Calculated properties

amorphous Ga-Zn oxide (Ga:Zn = 2:1), Ga atom (neighbours O at 1.83, 1.83, 1.85 and 1.88 Å; nearest metal Ga at 2.88 Å; 1.93 Å from the defect) at an O vacancy (charge +2; the missing O was bonded to 2 Ga and 1 Zn; nearest metals Ga at 1.9 Å, Ga at 2.2 Å, Zn at 2.5 Å, Ga at 3.4 Å and Ga at 3.5 Å) by LAK on r²SCAN geometries (remark: such values missed their lab check; a learned potential made the glass; the sign means little, as η is near 1) → ⁷¹Ga quadrupole coupling constant (C_Q) -23.1 MHz, EFG asymmetry parameter η 0.89
amorphous indium gallium oxide with an atomic In:Ga ratio of 1:2, Ga atom (bonded to 5 O at 1.89 to 1.99 Å), quenched structure 5, no defects by r2SCAN (remark: such values missed their lab check; a learned potential made the glass) → ⁷¹Ga quadrupole coupling constant (C_Q) -11.2 MHz, EFG asymmetry parameter η 0.74
a-In–Ga–Zn–O with cation ratio In:Ga:Zn = 2:1:1, Ga atom (bonded to 4 O; 3.38 Å from the defect) at interstitial H (charge -1; as a hydroxyl; nearest metals Zn at 2.6 Å, Ga at 2.7 Å, In at 2.7 Å, In at 2.7 Å and Zn at 3.1 Å) by r2SCAN (remark: such values missed their lab check; a learned potential made the glass; it may ionize in a larger cell; metals trap two of the electrons, and in HSE06 such forms are almost never as stable as charge +1) → ⁷¹Ga quadrupole coupling constant (C_Q) -24.6 MHz, EFG asymmetry parameter η 0.65
amorphous In-Ga oxide (In:Ga = 1:5), Ga atom (bonded to 5 O; 2.75 Å from the defect) at an O vacancy (charge 0; the missing O was bonded to 3 Ga; nearest metals Ga at 1.4 Å, Ga at 1.7 Å, Ga at 2.8 Å, Ga at 3.1 Å and Ga at 3.3 Å) by LAK on r²SCAN geometries (remark: such values missed their lab check; a learned potential made the glass; includes a lasting rearrangement of the glass) → ⁷¹Ga quadrupole coupling constant (C_Q) 9.4 MHz
amorphous In-Ga-Zn oxide (In:Ga:Zn = 3:2:1), Ga atom (bonded to 4 O; 2.77 Å from the defect) at an O vacancy holding two H (charge +2; as one H on metal and a hydroxyl; the missing O was bonded to 2 In and 1 Ga; nearest metals In at 2.0 Å, In at 2.1 Å, Ga at 2.8 Å, Ga at 3.0 Å and Ga at 3.4 Å) by r2SCAN (remark: such values missed their lab check; a learned potential made the glass) → ⁷¹Ga quadrupole coupling constant (C_Q) 22.6 MHz, EFG asymmetry parameter η 0.20
amorphous gallium zinc oxide with an atomic Ga:Zn ratio of 5:1, Ga atom (bonded to 4 O at 1.85 to 1.86 Å), quenched structure 7, no defects by r2SCAN (remark: such values missed their lab check; a learned potential made the glass) → ⁷¹Ga quadrupole coupling constant (C_Q) -9.4 MHz, EFG asymmetry parameter η 0.69
amorphous In-Ga-Zn oxide (In:Ga:Zn = 5:1:6), Ga atom (bonded to 4 O; 3.25 Å from the defect) at an O vacancy with one H 2.7 Å away (charge -1; as H on metal; the missing O was bonded to 2 In and 2 Zn; the metals nearest to the vacant site are In at 1.7 Å, Zn at 1.9 Å, In at 2.0 Å, Zn at 2.7 Å and Ga at 3.6 Å) by HSE06 on r²SCAN geometries (remark: such values missed their lab check; a learned potential made the glass; it may ionize in a larger cell; metals trap two of the electrons, and in HSE06 such forms are almost never as stable as charge +1; the sign means little, as η is near 1) → ⁷¹Ga quadrupole coupling constant (C_Q) 21.3 MHz
a-In–Ga–Zn–O with cation ratio In:Ga:Zn = 2:1:2, Ga atom (bonded to 4 O; 3.69 Å from the defect) at interstitial H (charge +1; as a hydroxyl; nearest metals Ga at 2.4 Å, Zn at 2.4 Å, Ga at 2.9 Å, Zn at 3.0 Å and In at 3.3 Å) by r2SCAN (remark: such values missed their lab check; a learned potential made the glass) → ⁷¹Ga quadrupole coupling constant (C_Q) -14.8 MHz, EFG asymmetry parameter η 0.44
amorphous gallium zinc oxide with an atomic Ga:Zn ratio of 1:2, Ga atom (bonded to 4 O at 1.84 to 1.90 Å), quenched structure 6, no defects by HSE06 on r²SCAN geometries (remark: such values missed their lab check; a learned potential made the glass) → ⁷¹Ga quadrupole coupling constant (C_Q) 18.3 MHz
amorphous indium gallium oxide with an atomic In:Ga ratio of 1:1, Ga atom (bonded to 4 O; 3.24 Å from the defect) at interstitial H (charge +1; as a hydroxyl; nearest metals Ga at 2.5 Å, In at 2.6 Å, In at 2.9 Å, Ga at 3.1 Å and Ga at 3.2 Å) by LAK on r²SCAN geometries (remark: such values missed their lab check; a learned potential made the glass) → ⁷¹Ga quadrupole coupling constant (C_Q) 20.9 MHz
amorphous gallium zinc oxide with an atomic Ga:Zn ratio of 1:1, Ga atom (bonded to 4 O; 3.21 Å from the defect) at interstitial H (charge -1; as H on metal; nearest metals Zn at 1.6 Å, Zn at 1.7 Å, Ga at 3.2 Å, Ga at 3.2 Å and Ga at 3.5 Å) by LAK on r²SCAN geometries (remark: such values missed their lab check; a learned potential made the glass; usually not the lowest form at this charge; includes a lasting rearrangement of the glass) → ⁷¹Ga quadrupole coupling constant (C_Q) 13.9 MHz
amorphous In-Ga-Zn oxide (In:Ga:Zn = 2:3:1), Ga atom (bonded to 5 O; 3.77 Å from the defect) at interstitial H (charge -1; as H on metal; nearest metals Zn at 1.7 Å, Zn at 2.0 Å, In at 2.4 Å, In at 2.8 Å and Ga at 3.6 Å) by LAK on r²SCAN geometries (remark: such values missed their lab check; a learned potential made the glass; usually not the lowest form at this charge; includes a lasting rearrangement of the glass) → ⁷¹Ga quadrupole coupling constant (C_Q) -12.8 MHz